DFT results

[DFT (PBEsol)] B4P3As (I-42m), -3% uniaxial deformation along [001], cell otherwise fixed: mean distance to the closest neighbouring atom = 1.949 Å, min. As–1NN distance = 2.033 Å, longest As–neighbour distance in the first coordination sphere = 2.033 Å
[PBEsol+DMFT] NbFe2Pd8 (C2/m): long-time d-shell moment in the paramagnet (maximum over sites) = 2.842 μB, largest instantaneous d-electron local moment = 2.965 μB